First-principles data

Q: What does HSE12s give for the Cu$_{2}$SiS$_{3}$(010) surface (space group Fdd2, orthorhombic) (thickness t = 11.0 Å)?
A: The ionization energy is 6.21 eV.

Q: What does r2SCAN give for the Cd$_{2}$ZnTe$_{3}$(100) surface (space group C2, monoclinic) (thickness t = 20.2 Å)?
A: The ionization energy is 5.50 eV.

Task: estimate the WC result for the ordered Ge$_{0.4}$Si$_{0.6}$(001) surface (space group C2/c, monoclinic) (H-terminated 6.2 Å slab).
Answer: ionization energy 5.06 eV

Q: What does HSE06@PBE give for a sheet of AlSe (space group P63mc) (2 layers)?
A: The ionization energy is 5.99 eV.

Q: What does r2SCAN give for the ordered In$_{0.5}$Ga$_{1.5}$NAs(010) surface (space group Cm, monoclinic) (thickness t = 3.6 Å)?
A: The ionization energy is 5.46 eV.

Task: estimate the SCAN+rVV10 result for the NaCdAs(110) surface (space group F$\bar{4}$3m, cubic) (thickness t = 4.6 Å).
Answer: ionization energy 3.52 eV

Task: estimate the BLYP result for the (100) surface of Ga5P3As2 (space group Imm2) (7.8 Å film).
Answer: ionization energy 4.95 eV

Q: What does PBEsol give for the (010) surface plane of ScVO$_{4}$ (scandium orthovanadate) (space group P2/c, monoclinic) (thickness t = 5.2 Å)?
A: The ionization energy is 7.76 eV.

Task: estimate the r2SCAN result for the Mn$_{2}$CuAs$_{2}$O$_{8}$(001) surface (space group P$\bar{1}$, triclinic) (thickness t = 12.3 Å).
Answer: ionization energy 5.83 eV

Task: estimate the r2SCAN result for the MgZn$_{2}$SSe$_{2}$(11$\bar{2}$0) surface (space group P3m1, trigonal) (thickness t = 4.0 Å).
Answer: ionization energy 6.22 eV

Q: What does HSE12s+SOC give for the Ga$_{2}$AsBi(110) surface (space group I$\bar{4}$2d, tetragonal) (thickness t = 6.4 Å)?
A: The ionization energy is 4.67 eV.

Q: What does r2SCAN give for I substituting for At (2-fold site) in a sheet of LaAt3 (1 in 24)?
A: The ionization energy is 5.78 eV.